## ScNi$_4$Ga$_8$ (I4/mmm)
r²SCAN results
3d-projected electron count per Sc site in the occupied bands: 2.0
Sc 3d-band center vs. E$_F$ (occupied states): -2.25 eV
3d-projected electron count per Ni site in the occupied bands: 8.9
Ni 3d-band center vs. E$_F$ (occupied states): -2.30 eV
4s-projected electron count per Ga site in the occupied bands: 1.0
Ga 4s-band center vs. E$_F$ (occupied states): -7.35 eV

## BaMg2Al2 (I4/mmm)
r²SCAN results
5p-projected electron count per Ba site in the occupied bands: 6.0
Ba 5p-band center vs. E$_F$ (occupied states): -13.47 eV
3p-projected electron count per Al site in the occupied bands: 3.2
Al 3p-band center vs. E$_F$ (occupied states): -1.47 eV

## CsRbAuH$_3$ (P6$_3$/mmc)
r²SCAN results
5p-projected electron count per Cs site in the occupied bands: 6.0
Cs 5p-band center vs. VBM (occupied states): -8.61 eV
4p-projected electron count per Rb site in the occupied bands: 6.0
Rb 4p-band center vs. VBM (occupied states): -11.49 eV
5d-projected electron count per Au site in the occupied bands: 9.8
Au 5d-band center vs. VBM (occupied states): -3.18 eV

## Y$_2$NiPdO$_6$ (C2/m)
r2SCAN+U results
4d-projected electron count per Y site in the occupied bands: 1.2
Y 4d-band center vs. VBM (occupied states): -3.35 eV
3d-projected electron count per Ni site in the occupied bands: 8.2
Ni 3d-band center vs. VBM (occupied states): -2.91 eV
4d-projected electron count per Pd site in the occupied bands: 7.9
Pd 4d-band center vs. VBM (occupied states): -3.86 eV

## Y$_2$Co$_2$SnC (Immm)
r²SCAN results
4d-projected electron count per Y site in the occupied bands: 2.0
Y 4d-band center vs. E$_F$ (occupied states): -2.54 eV
3d-projected electron count per Co site in the occupied bands: 7.9
Co 3d-band center vs. E$_F$ (occupied states): -1.95 eV
5s-projected electron count per Sn site in the occupied bands: 1.3
Sn 5s-band center vs. E$_F$ (occupied states): -8.32 eV

## Zr$_2$PtIn (P4/mmm)
r²SCAN results
5p-projected electron count per In site in the occupied bands: 2.3
In 5p-band center vs. E$_F$ (occupied states): -2.65 eV

## La(TeO$_3$)Cl (Pnma)
r²SCAN results
5p-projected electron count per Te site in the occupied bands: 1.9
Te 5p-band center vs. VBM (occupied states): -3.60 eV
3p-projected electron count per Cl site in the occupied bands: 5.5
Cl 3p-band center vs. VBM (occupied states): -1.18 eV
2p-projected electron count per O site in the occupied bands: 4.9
O 2p-band center vs. VBM (occupied states): -1.93 eV

## Y4Ni2Zn3 (P2/m)
r²SCAN results
4d-projected electron count per Y site in the occupied bands: 2.4
Y 4d-band center vs. E$_F$ (occupied states): -1.91 eV
3d-projected electron count per Ni site in the occupied bands: 8.9
Ni 3d-band center vs. E$_F$ (occupied states): -2.03 eV
3d-projected electron count per Zn site in the occupied bands: 9.9
Zn 3d-band center vs. E$_F$ (occupied states): -7.18 eV

## FrSbBrF3 (P-1)
r²SCAN results
5s-projected electron count per Sb site in the occupied bands: 1.7
Sb 5s-band center vs. VBM (occupied states): -6.03 eV
5p-projected electron count per Sb site in the occupied bands: 1.3
Sb 5p-band center vs. VBM (occupied states): -3.86 eV
4p-projected electron count per Br site in the occupied bands: 5.6
Br 4p-band center vs. VBM (occupied states): -0.79 eV

## K4VF6 (R-3c)
r2SCAN+U results
3p-projected electron count per K site in the occupied bands: 6.0
K 3p-band center vs. VBM (occupied states): -14.41 eV
3d-projected electron count per V site in the occupied bands: 3.4
V 3d-band center vs. VBM (occupied states): -0.81 eV
2p-projected electron count per F site in the occupied bands: 5.7
F 2p-band center vs. VBM (occupied states): -5.55 eV

## Ca$_2$Ga$_3$Al$_2$ (C2/m)
r²SCAN results
4s-projected electron count per Ga site in the occupied bands: 1.1
Ga 4s-band center vs. E$_F$ (occupied states): -6.71 eV
4p-projected electron count per Ga site in the occupied bands: 2.5
Ga 4p-band center vs. E$_F$ (occupied states): -3.18 eV
3p-projected electron count per Al site in the occupied bands: 2.3
Al 3p-band center vs. E$_F$ (occupied states): -3.10 eV

## CaScNi2Al4 (Amm2)
r²SCAN results
3d-projected electron count per Sc site in the occupied bands: 1.8
Sc 3d-band center vs. E$_F$ (occupied states): -1.80 eV
3d-projected electron count per Ni site in the occupied bands: 8.9
Ni 3d-band center vs. E$_F$ (occupied states): -2.16 eV
3p-projected electron count per Al site in the occupied bands: 2.5
Al 3p-band center vs. E$_F$ (occupied states): -2.89 eV

## MgTi2Pd3 (P4/mmm)
r²SCAN results
3d-projected electron count per Ti site in the occupied bands: 2.8
Ti 3d-band center vs. E$_F$ (occupied states): -1.84 eV
4d-projected electron count per Pd site in the occupied bands: 9.3
Pd 4d-band center vs. E$_F$ (occupied states): -3.70 eV

## Sb$_3$SeI$_7$ (P3m1)
r2SCAN+rVV10 results
5s-projected electron count per Sb site in the occupied bands: 2.0
Sb 5s-band center vs. VBM (occupied states): -8.12 eV
5p-projected electron count per Sb site in the occupied bands: 2.4
4p-projected electron count per Se site in the occupied bands: 4.4
Se 4p-band center vs. VBM (occupied states): -2.33 eV
5p-projected electron count per I site in the occupied bands: 5.2

## InGa$_5$ (P4/mmm)
r²SCAN results
4p-projected electron count per Ga site in the occupied bands: 1.8
Ga 4p-band center vs. E$_F$ (occupied states): -4.31 eV

## TlSnAsSe$_3$ (P2$_1$/m)
r2SCAN+rVV10 results
6s-projected electron count per Tl site in the occupied bands: 1.9
Tl 6s-band center vs. VBM (occupied states): -5.23 eV
6p-projected electron count per Tl site in the occupied bands: 1.1
5s-projected electron count per Sn site in the occupied bands: 1.8
Sn 5s-band center vs. VBM (occupied states): -5.95 eV
5p-projected electron count per Sn site in the occupied bands: 1.8

## C$_6$H$_{14}$N$_2$O$_2$Si (P$\bar{1}$)
r2SCAN+rVV10 results
2p-projected electron count per C site in the occupied bands: 2.9
C 2p-band center vs. VBM (occupied states): -4.27 eV
2p-projected electron count per O site in the occupied bands: 4.6
O 2p-band center vs. VBM (occupied states): -3.67 eV

## C$_6$H$_5$Cl$_2$NaO$_4$S (P2$_1$/c)
r2SCAN+rVV10 results
3p-projected electron count per S site in the occupied bands: 1.5
S 3p-band center vs. VBM (occupied states): -6.65 eV
3p-projected electron count per Cl site in the occupied bands: 5.0
Cl 3p-band center vs. VBM (occupied states): -2.86 eV

## Hf$_4$Ir$_7$Ga$_6$ (Im$\bar{3}$m)
r²SCAN results
5d-projected electron count per Hf site in the occupied bands: 2.8
Hf 5d-band center vs. E$_F$ (occupied states): -3.18 eV
5d-projected electron count per Ir site in the occupied bands: 7.9
Ir 5d-band center vs. E$_F$ (occupied states): -3.09 eV
4s-projected electron count per Ga site in the occupied bands: 1.1
Ga 4s-band center vs. E$_F$ (occupied states): -7.32 eV

## C$_{28}$H$_{28}$CoN$_2$O$_6$ (P$\bar{1}$)
r2SCAN+rVV10 results
2p-projected electron count per N site in the occupied bands: 2.9
N 2p-band center vs. VBM (occupied states): -6.09 eV
1s-projected electron count per H site in the occupied bands: 0.7
H 1s-band center vs. VBM (occupied states): -6.92 eV
3d-projected electron count per Co site in the occupied bands: 7.2
Co 3d-band center vs. VBM (occupied states): -2.03 eV

## Ba$_2$Au$_2$Sb (C2/m)
r2SCAN+rVV10 results
5p-projected electron count per Sb site in the occupied bands: 4.5
Sb 5p-band center vs. E$_F$ (occupied states): -2.18 eV

## Na4Cu2S3 (I41/a)
r²SCAN results
3d-projected electron count per Cu site in the occupied bands: 9.7
Cu 3d-band center vs. VBM (occupied states): -1.41 eV
3p-projected electron count per S site in the occupied bands: 5.2
S 3p-band center vs. VBM (occupied states): -2.16 eV

## WPt$_{12}$Ga$_3$ (P4/mmm)
r²SCAN results
5d-projected electron count per W site in the occupied bands: 4.7
W 5d-band center vs. E$_F$ (occupied states): -4.27 eV
5d-projected electron count per Pt site in the occupied bands: 8.9
Pt 5d-band center vs. E$_F$ (occupied states): -3.73 eV
4s-projected electron count per Ga site in the occupied bands: 1.3
Ga 4s-band center vs. E$_F$ (occupied states): -7.05 eV

## C$_{24}$H$_{26}$Cl$_2$CoN$_4$O$_{16}$ (P$\bar{1}$)
r2SCAN+rVV10 results
2p-projected electron count per N site in the occupied bands: 2.3
N 2p-band center vs. VBM (occupied states): -7.75 eV
1s-projected electron count per H site in the occupied bands: 0.6
H 1s-band center vs. VBM (occupied states): -6.74 eV
3d-projected electron count per Co site in the occupied bands: 7.2
Co 3d-band center vs. VBM (occupied states): -2.00 eV

## Sc$_4$Pt$_2$In$_5$ (P2/m)
r²SCAN results
5p-projected electron count per In site in the occupied bands: 2.3
In 5p-band center vs. E$_F$ (occupied states): -2.74 eV

## La$_6$PSe$_3$S$_2$ (C2/m)
r2SCAN+rVV10 results
5d-projected electron count per La site in the occupied bands: 2.1
4f-projected electron count per La site in the occupied bands: 0.2
La 4f-band center vs. E$_F$ (occupied states): -2.41 eV
3p-projected electron count per P site in the occupied bands: 3.7
P 3p-band center vs. E$_F$ (occupied states): -2.77 eV
4p-projected electron count per Se site in the occupied bands: 4.5

## AgMn$_3$(CO$_3$)$_4$ (R32)
r2SCAN+U results
2p-projected electron count per O site in the occupied bands: 4.8
O 2p-band center vs. E$_F$ (occupied states): -4.64 eV

## Tl$_2$PbCrCl$_6$ (P$\bar{1}$)
r2SCAN+U+rVV10 results
3d-projected electron count per Cr site in the occupied bands: 4.6
Cr 3d-band center vs. VBM (occupied states): -2.06 eV
3p-projected electron count per Cl site in the occupied bands: 5.5
Cl 3p-band center vs. VBM (occupied states): -3.61 eV

## Sr2LaSnSe5 (Cmc21)
r2SCAN+rVV10 results
5d-projected electron count per La site in the occupied bands: 1.8
4f-projected electron count per La site in the occupied bands: 0.2
La 4f-band center vs. E$_F$ (occupied states): -2.42 eV
5s-projected electron count per Sn site in the occupied bands: 1.6
Sn 5s-band center vs. E$_F$ (occupied states): -7.18 eV
5p-projected electron count per Sn site in the occupied bands: 2.0

## NaCu(SO$_4$)F (C2/c)
r2SCAN+U results
2p-projected electron count per F site in the occupied bands: 5.7
F 2p-band center vs. VBM (occupied states): -3.70 eV

## MgNi$_{15}$Ge$_4$ (P4/mmm)
r²SCAN results
3d-projected electron count per Ni site in the occupied bands: 8.9
Ni 3d-band center vs. E$_F$ (occupied states): -2.00 eV
4s-projected electron count per Ge site in the occupied bands: 1.5
Ge 4s-band center vs. E$_F$ (occupied states): -9.78 eV
4p-projected electron count per Ge site in the occupied bands: 3.1
Ge 4p-band center vs. E$_F$ (occupied states): -4.97 eV

## LiNiPtO$_4$ (Imma)
r2SCAN+U results
3d-projected electron count per Ni site in the occupied bands: 8.1
Ni 3d-band center vs. VBM (occupied states): -3.61 eV
5d-projected electron count per Pt site in the occupied bands: 7.6
Pt 5d-band center vs. VBM (occupied states): -3.83 eV
2p-projected electron count per O site in the occupied bands: 5.0
O 2p-band center vs. VBM (occupied states): -3.86 eV